Computed values

| Formula | Space group | System | Theory | Remark | Result |
|---|---|---|---|---|---|
| Ti2PdNiSi4 | Pm | at 3 GPa | GGA-PBEsol | - | lattice constant a 4.709 Å; lattice constant b 3.692 Å; lattice constant c 6.245 Å; density 5.713 g/cm³; mean distance to the nearest neighbour 2.392 Å; shortest distance from Si to its first shell of neighbours 2.347 Å |
| tantalum(IV) sulfide (TaS$_2$) | - | free-standing 2D crystal | r²SCAN | - | density of states within about 0.2 eV of the Fermi level 0.515 states/eV per atom; mean in-plane Young's modulus of the sheet 93.47 N/m |
| AgIr$_8$La$_3$ | R3m, #160 | -0.75% biaxial strain in the (0001) plane | PET-MAD-S 1.6 (machine-learned potential) | - | volume 19 Å³ per atom |
| AlNO$_4$ | I$\bar{4}$, #82 | - | GGA-PBEsol | - | elastic constant C33 65.77 GPa; elastic constant C44 33.12 GPa |
| Sn$_4$NiAu$_3$ | P$\bar{3}$m1, #164 | - | GGA-PBEsol | - | density 11.24 g/cm³; mean distance to the nearest neighbour 2.686 Å; lattice constant a 4.199 Å; lattice constant c 10.88 Å; mean distance from the Ni site to its 8 nearest neighbours 2.639 Å |
| Mg$_3$Se$_2$Te | P$\bar{3}$m1, #164 | - | GGA-PBE | - | computed band gap 0.5 eV |
| AsMn$_2$SbO$_6$ | R3m, #160 | - | LDA | doubtful: it includes the strain energy of another functional's geometry | formation energy -1.5 eV per atom |
| AlGaY$_6$N$_8$ | C2/m, #12 | - | r²SCAN | - | volume 13 Å³ per atom |